First-principles data

formula	space group	system	theory	remark	substitution energy [eV]
PdNiF$_{6}$	R-3	copper substitutional on nickel, site fraction 1/4	SCAN+rVV10	doubtful: it includes the strain energy of another functional's geometry	1.8